DFT results

transition-state theory on rev-vdW-DF2//r²SCAN+rVV10 (no better than guessing on published processes) run on bare W(110) as against amorphous SiO2 with 4.1 × 10¹⁴ OH/cm², initial uptake of methoxo(methyl)bis(methylcyclopentadienyl)hafnium after the inhibitor acetylacetone (enol) (100 Pa; a layer with a one-molecule gap in each cell wherever it stays), precursor supplied at 10 Pa (remark: this method missed its lab check on sticking probabilities; first steps on ideal surfaces, not a film's selectivity; one patch of a glass that a learned potential made; the limits are for a further step that takes 1 s or no time; the reference surface relaxed to a lower form; the slab has a lower form; this approach missed its lab check on selectivity; uptake on W(110) may be too low) finished: lower limit of log10 of the uptake-rate ratio W(110)/SiO2 at 150 °C = -18.2, lower limit of log10 of the uptake-rate ratio W(110)/SiO2 at 250 °C = -17.9, lower limit of log10 of the uptake-rate ratio W(110)/SiO2 at 350 °C = -17.2, upper bound on log10 of the uptake-rate ratio, W(110) to SiO2, at 150 °C = 0.1, upper bound on log10 of the uptake-rate ratio, W(110) to SiO2, at 250 °C = -4.8, upper bound on log10 of the uptake-rate ratio, W(110) to SiO2, at 350 °C = -4.1